First-principles data

Crystal, Symmetry, System, Functional, Remark, Surface energy [J/m2]
ζ-Fe2N-type CV₂, -, "(001) surface plane, 10.0 Å film", r2SCAN, -, 3.3
LaIrIn₂, Cmcm, "(001) surface plane, 12.2 Å film", r2SCAN, -, 1.1
Ti₄CrPd₃, P4/mmm, "(110) surface plane, 6.2 Å film", MACE-MPA-0 (machine-learned potential), -, 1.8
ordered Sn₀.₅Ge₀.₅O₂, C2/m, "(001) surface plane, 14.8 Å film", LDA, doubtful: it includes the strain energy of another functional's geometry, 0.7
ZrPd₄Zn₅, P4/mmm, "(110) surface plane, 8.7 Å film", HSE06, doubtful: it includes the strain energy of another functional's geometry, 1.3
MgPd₂, Pnma, "(001) surface plane, 8.1 Å film", r2SCAN, -, 1.5
Mg₂Rh, I4/mmm, "(110) surface plane, 11.2 Å film", SevenNet-l3i5 (machine-learned potential), -, 0.8
potassium dichloroiodate, P6₃/mmc, "(112̄0) surface plane, 12.5 Å film", LDA, -, 0.2